When SiH2CH3 adsorbed on Si-terminated C54-TiSi2(111) is calculated with rev-vdW-DF2, the adsorbate net charge from Bader charge analysis is -0.01 e, the ΔΦ_ads at an area of 1.36 nm² per adsorbate is -0.34 eV and the highest harmonic vibrational frequency of the adsorbate is 3026 1/cm.

When AlH(N(CH3)2) adsorbed on Al-terminated θ-CuAl2(001) is calculated with rev-vdW-DF2, the adsorbate net charge from Bader charge analysis is 0.11 e, the ΔΦ_ads at an area of 1.46 nm² per adsorbate is -0.05 eV and the highest harmonic vibrational frequency of the adsorbate is 2992 1/cm.

When Ru(cyclo[CCHCHCHCHCH])(chd) adsorbed on Ru(0001) precovered with 1.3 C6H6 per nm² (1.59 nm² cell, chd: 1,3-cyclohexadiene) is calculated with rev-vdW-DF2, the adsorbate net charge from Bader charge analysis is -0.59 e, the ΔΦ_ads is -0.37 eV and the highest harmonic vibrational frequency of the adsorbate is 3078 1/cm.

When hexafluoroacetylacetone (enol) adsorbed on α-cristobalite SiO2(101) with 4.9 single silanols per nm² (coverage 0.61 × 10¹⁴ cm⁻², molecular state) is calculated with r2SCAN+rVV10, the Q_Bader(adsorbate), net is -0.01 e and the vacuum-level change caused by the adsorbate is -0.38 eV.